| Formula | Space group | Case | Theory | Remark | Result |
|---|---|---|---|---|---|
| Sn4PtS9Se | Cm | two-dimensional crystal, 2 layers | HSE06+D3(BJ) | doubtful | ionization energy 7.15 eV |
| SrNi4In2 | I4/mcm | - | mBEEF | doubtful: it includes the strain energy of another functional's geometry | formation energy per atom -0.21 eV per atom |
| wurtzite MnSe(10-10) slab | - | 10.8 Å film | PBEsol+DMFT | not the ground state | largest lasting magnetic moment of any d shell in the paramagnetic regime 4.833 μ_B; largest instantaneous d-electron local moment 4.850 μ_B |
| Bi3Sb3Se2Te7 | Cm | point defect P_Se (next to 1 Bi and 2 Sb), 1 in 6 | r2SCAN+D3(BJ) | - | a-axis lattice constant 22.14 Å; unit-cell edge length b 4.256 Å; unit cell dimension c 10.63 Å; average distance from the impurity site to the 3 nearest atoms 2.665 Å; relative change in mean atomic volume -1.291 % |